Calculated properties

When Zn4SeS3 (space group P-43m) is calculated with DFT-r2SCAN, the αV/3 at 1000 K is 8.5 ppm/K and the αV/3 at 1300 K is 8.6 ppm/K. We ran r2SCAN+rVV10 on In8SbAs7 (space group F-43m) and found that its αV/3 at 1000 K is 5.6 ppm/K and its αV/3 at 1300 K is 5.6 ppm/K. When HfNiSi (hafnium nickel silicide) (space group Pnma) is calculated with DFT-r2SCAN, the αV/3 at 1000 K is 9.2 ppm/K and the αV/3 at 1300 K is 9.2 ppm/K. When LiNbO3-type ZnTiO3 (space group R3c) is calculated with DFT-r2SCAN, the αV/3 at 1000 K is 9.5 ppm/K and the αV/3 at 1300 K is 9.6 ppm/K.